Computed values

Calculations on a N–Ti defect pair (N_O–Ti_Hf) in m-HfO2 (charge +2, spin 1/2, on the O site with 3 Hf at a mean 2.08 Å, about C1 symmetry, nucleus: O with 1 N at 1.37 Å, 2 Hf at 2.23 to 2.26 Å and 1 Ti at 2.26 Å, 1.37 Å from the atom with the most spin) with r2SCAN on HSE06 geometries (remark: in a test radical the isotropic part was over 25% off the all-electron value) yield an a_iso(¹⁷O) of -22.0 MHz and an anisotropic ¹⁷O hyperfine coupling constant b (A∥ = a + 2b) of -19.5 MHz.
With r2SCAN on HSE06 geometries, we obtain for a Cl–Ge defect pair (Cl_O–Ge_Al) in alpha-Al2O3 (charge -1, spin 1/2, about C1 symmetry, nucleus: O with 3 Al at 1.78 to 1.88 Å, 2.87 Å from the atom with the most spin) (remark: in a test radical the isotropic part was over 25% off the all-electron value) an a_iso(¹⁷O) of -13.2 MHz and an anisotropic ¹⁷O hyperfine coupling constant b (A∥ = a + 2b) of -3.03 MHz.